{"compound": "bimolecular gas-phase exchange TaBr₅ + SiH₂I₂ → TaBr₄I + SiH₂BrI", "method": "ωB97X-D3(BJ)", "d(Ta–I) of the new bond in the first product [Å]": 2.61, "Ta–I Mayer bond order in the first product (new bond)": 1.29, "Hirshfeld atomic charge of tantalum in product 1 [e]": 0.45, "d(Si–Br) of the new bond in the second product [Å]": 2.20, "BO_Mayer(Si–Br) of the new bond in product 2": 1.17, "Si Hirshfeld charge (product 2) [e]": 0.27}